Computed values

Calculations on a Cr_Si center in 4H-SiC (4H polytype, charge -2, spin 2, on the quasi-cubic site of Si, about C3v symmetry, nucleus: Cr with 4 C at 2.05 to 2.07 Å, part of the defect and with the most spin) with HSE (remark: transition-metal guests' couplings missed their lab check; the orbital term is left out, and may be large) yield an isotropic ⁵³Cr hyperfine coupling constant of 15.4 MHz and an axial part (A∥ − A_iso)/2 of the ⁵³Cr hyperfine tensor of 5.33 MHz.

With HSE, we obtain for a Cr_Si center in β-Si3N4 (charge -2, spin 2, about Cs symmetry, nucleus: Cr with 4 N at 1.94 to 2.00 Å, part of the defect and with the most spin) (remark: transition-metal guests' couplings missed their lab check; the orbital term is left out, and may be large) an isotropic ⁵³Cr hyperfine coupling constant of 22.9 MHz and an axial part (A∥ − A_iso)/2 of the ⁵³Cr hyperfine tensor of 5.19 MHz.

With HSE, we obtain for a Cr_Ga center in monoclinic Ga2O3 (charge +2, spin 1/2, on the Ga site with 4 O at a mean 1.84 Å, about Cs symmetry, nucleus: Cr with 4 O at 1.67 to 1.71 Å, part of the defect and with the most spin) (remark: transition-metal guests' couplings missed their lab check; the orbital term is left out, and may be large) an isotropic ⁵³Cr hyperfine coupling constant of 16.0 MHz and an axial part (A∥ − A_iso)/2 of the ⁵³Cr hyperfine tensor of -23.1 MHz.

With HSE, we obtain for a nearest-neighbor Al_Si–Cr_i pair in diamond cubic Si (#227) (charge +1, spin 2, about Cs symmetry, nucleus: Cr with 1 Al at 2.48 Å and 9 Si at 2.53 to 2.83 Å, part of the defect and with the most spin) (remark: transition-metal guests' couplings missed their lab check; the orbital term is left out, and may be large) an isotropic ⁵³Cr hyperfine coupling constant of 17.6 MHz and an axial part (A∥ − A_iso)/2 of the ⁵³Cr hyperfine tensor of -3.21 MHz.

Calculations on a Cr_Zn center in wurtzite ZnO (charge +2, spin 1, about C3v symmetry, nucleus: Cr with 4 O at 1.78 to 1.79 Å, part of the defect and with the most spin) with DD-PBE0 on HSE06 geometries (remark: transition-metal guests' couplings missed their lab check; the orbital term is left out, and may be large) yield an isotropic ⁵³Cr hyperfine coupling constant of 23.0 MHz and an axial part (A∥ − A_iso)/2 of the ⁵³Cr hyperfine tensor of -1.51 MHz.

With HSE, we obtain for a Cr_Hf center in monoclinic HfO2 (charge -1, spin 3/2, about C1 symmetry, nucleus: Cr with 6 O at 1.92 to 2.23 Å, part of the defect and with the most spin) (remark: transition-metal guests' couplings missed their lab check; the orbital term is left out, and may be large) an isotropic ⁵³Cr hyperfine coupling constant of 31.8 MHz and an axial part (A∥ − A_iso)/2 of the ⁵³Cr hyperfine tensor of -1.20 MHz.